Simulation summary

bare Ru(0001) surface, reaction Ru(chd)(CO)3 → Ru(chd)(CO)2* + CO* (Ru(chd)(CO)3 = tricarbonyl(1,3-cyclohexadiene)ruthenium) at a full inhibitor layer of ethanol (bound by EtOH → C2H5O* + ½ H2; 5.7 per nm²), in-plane cell area 1.57 nm², pressure of the gas 10 Pa by transition-state theory on rev-vdW-DF2//r²SCAN+rVV10 (remark: not checked against measurements; a spectator ligand has slipped on or left its metal; from a constrained structure, not a true saddle; the inhibitors move aside, over an unknown barrier; the top may be a constrained point on the way into the layer; with estimated vibrations) -> log10 of the reverse rate constant in s⁻¹ (250 °C) -6.7
non-crystalline HfO₂ with 6.7 surface OH groups per square nanometer, reaction WCl5 → WCl4* + Cl*, in-plane cell area 1.19 nm², pressure of the gas 10 Pa by transition-state theory on r²SCAN+rVV10 (remark: this method missed its lab check on sticking probabilities; a higher saddle may lie on the way; one patch of a glass that a learned potential made; other bonds change too) -> log10 of the reverse rate constant in s⁻¹ (250 °C) 3.9
bare W(110) surface, reaction CF3COOH → C2OF3* + O* + H* (in which further bonds part too), in-plane cell area 1.13 nm², pressure of the gas 10 Pa by transition-state theory on optB88-vdW//r²SCAN+rVV10 (remark: r2SCAN+rVV10 missed its lab check on sticking probabilities; other bonds change too) -> log10 of the reverse rate constant in s⁻¹ (250 °C) -18.3
H/O/TiN(111) with a full O layer on the next-layer N sites and an H:O ratio of 1:3, H sitting on O, reaction O-H* + MoO2Br2 → O-MoO2Br* + HBr, in-plane cell area 0.93 nm², pressure of the gas 10 Pa by transition-state theory on optB88-vdW//r²SCAN+rVV10 (remark: r2SCAN+rVV10 missed its lab check on sticking probabilities; a structure isn't fully relaxed; the path was followed in a higher electronic state) -> log10 of the reverse rate constant in s⁻¹ (250 °C) 10.0